Simulation summary

defect complex of an oxygen vacancy and an added sulfur atom near the a-SiO2/a-InGaZnO4 heterointerface, at a depth of 0.8 Å in amorphous InGaZnO4 from interface 1 by HSE (remark: one site in one model; the glass itself may hold the carrier; includes a wider rearrangement of the stack; an unsure charge correction; this method missed its lab check) -> +4/+2 trap level above the valence band edge of amorphous InGaZnO4 1.76 eV